First-principles data

Crystal, Symmetry, Functional, Result
tetragonal CaY2InN, P4/mmm, r²SCAN, αs (opaque sample) 57 %; fraction of daylight transmitted by a 10-nm-thick film 27 %; spectral extent of optical hyperbolicity 0.00 eV; absorptive part ε2 of the interband dielectric function averaged from 800 to 2500 nm 14
CaPdSn, P-62m, r²SCAN, reflectivity at 450 nm 48 %; reflectivity at 550 nm 55 %; reflectivity at 633 nm 55 %; reflectivity at 650 nm 56 %
rhombohedral NaLa2USe6, R3, r2SCAN+rVV10, number of electrons in occupied 4p states per Se atom 4.6; centre of gravity of the occupied Se 4p states with respect to the top of the valence band -1.55 eV
triclinic HgFeHF6, P1, r2SCAN+U, formation energy -2.02 eV/atom
triclinic C15H9Br3N2O4S, P-1, r2SCAN+rVV10, number of electrons in occupied 2p states per C atom 2.7; centre of gravity of the occupied C 2p states with respect to the top of the valence band -5.21 eV; number of electrons in occupied 1s states per H atom 0.6; centre of gravity of the occupied H 1s states with respect to the top of the valence band -6.55 eV; number of electrons in occupied 2p states per O atom 4.7; centre of gravity of the occupied O 2p states with respect to the top of the valence band -3.93 eV
tetragonal Ni5GeSe2, I4/mmm, r2SCAN+rVV10, reflectivity at 450 nm 59 %; reflectivity at 550 nm 63 %; reflectivity at 633 nm 63 %; reflectivity at 650 nm 63 %
tetragonal RbK2ZnH5, I4/mcm, r2SCAN + SOC, valence-band spin splitting Δv 0.00 meV; coefficient α of the SOC-induced valence-band spin splitting 0.00 eV Å; spin-orbit-induced spin splitting in the conduction band 0.00 meV; coefficient α of the linear-in-k spin splitting in the conduction band 0.00 eV Å
tetragonal UPS, P4/nmm, r²SCAN, avg. Bader charge (U) 1.86 e; avg. Bader charge (P) -0.66 e; avg. Bader charge (S) -1.20 e